| Formula | Space group | Functional | Result |
|---|---|---|---|
| Rb2TeBr3Cl3 | Cm | GGA-PBEsol | calculated energy gap 2.1 eV |
| V₂H (divanadium hydride) | I4₁/amd | SG4 | mean atomic volume 9 Å^3/atom |
| Li₂GeF₆ (lithium hexafluorogermanate) | P-31m | RPA@r2SCAN | formation energy from the elements -2.9 eV per atom |
| Ca2Mg2Se3S | Amm2 | DFT-LDA | mean atomic volume 23 Å^3/atom |